{"formula": "Ga3PAs2", "sg": "C2221", "xc": "PBEsol", "computed largest energy gap near the Fermi level [eV]": 0.866, "computed energy of the lowest unoccupied state relative to the highest occupied state [eV]": 0.866}